Calculated properties

Si substituting for Al at the coincidence interface of NiAl(110) with Ru(0001), one solute atom per 0.93 nm², matched at 8:15 surface cells, rotated by 30°, Ru strained by -0.2% and -2.2% by PBEsol (remark: the same calculation in r2SCAN missed its lab check; an idealized interface, with no sites tried inside the Ru; the conductor would break within itself first) → effect of solute on work of separation, per solute atom, Rice-Wang (positive = cohesion-enhancing, negative = embrittling), Ru-side fracture surface carrying the solute 1.69 eV
gaseous TeMe(CF3) by PBE0-D3(BJ) → closest Te-C separation between the central atom and its ligands 2.133 Å, longest Te–C coordination distance at the Te center 2.167 Å, intrinsic atomic orbital partial charge on the central tellurium 0.31 e, q(Te) of the central atom from Bader analysis 0.52 e